At the HSE12s level, the (110) surface of RhAuCuZn in F-43m (4.3 Å film) shows a D(E) averaged from about 0.2 eV below to about 0.2 eV above EF of 0.321 states/eV per atom.
At the SCAN+rVV10 level, TaNb2Rh3 in P4/mmm shows a D(E) averaged from about 0.4 eV below to about 0.4 eV above EF of 0.770 states/eV per atom.
According to DFT (PBEsol), a neutral v_{Ca} center (6-fold site) in Ca₂Rh₃AgO₈ in R3m (56-atom cell, from the pure elements) (remark: doubtful) has a formation energy of 6.72 eV.
At the DFT (PBEsol) level, a (001) slab of Ag₄Cu₅ in P1̄ (11.6 Å film) shows an electron work function of 4.25 eV.
According to BEEF-vdW, a Te_{S} center (site 1 of 4) in 6R-tantalum disulfide (1 in 16) (remark: doubtful: the cells may differ in a second way, such as a distortion that only some of them made, so their differences needn't come from the stated change) has a D(E) averaged from about 0.4 eV below to about 0.4 eV above EF of 0.537 states/eV per atom.
According to r2SCAN+rVV10, a (010) slab of Al₂MnWO₈ in Cmmm (9.7 Å film) has a surface energy per unit area of 0.70 J m-2.
According to vdW-DF3-opt2, In₈AlGaP₆Sb₄ in C2 (remark: doubtful: it includes the strain energy of another functional's geometry) has an enthalpy of mixing ΔH_mix from the Imm2 end members In₄GaP₃Sb₂ and In₄AlP₃Sb₂ of 0.509 meV/atom.
According to DFT (PBEsol), Ti₂NbIn in P4/mmm (remark: without LO-TO splitting) has a highest optical phonon frequency at Γ of 251 cm-1.